r2SCAN+rVV10 run on β-Si₃N₄(0001) surface with 6.0 OH groups and 6.0 NH groups per nm², etch step (*N)2(*NH)Si(OH) + HF(g) + NH3(g) → (*N)(*NH)SiF(OH) + *NH + NH3(g) (HF breaking the Si-N back bond (to *N), with NH3 as the proton's relay), cell area 1.50 nm² (remark: a proton is already shared or passed in the adsorbed state; the surface is metastable, as it has a lower form) finished: zero-point vibrational energy (ZPVE) correction to the coadsorption energy of the two unreacted molecules = 0.18 eV
r2SCAN+rVV10 run on Si(100)-(2×1), with one NH2 and one H on each dimer, and every NH2 on the same side of the row, etch step (*Si)2(*SiH)Si(NH2) + HF(g) + HF(g) → (*Si)2SiF(NH2) + *SiH2 + HF(g) (HF breaking the Si-Si dimer bond, with a second HF as the proton's relay), 1.18 nm² cell finished: zero-point vibrational energy (ZPVE) correction to the coadsorption energy of the two unreacted molecules = 0.16 eV, zero-point correction ΔE_ZPE to the energy of reaction from isolated reactants to isolated products = 0.03 eV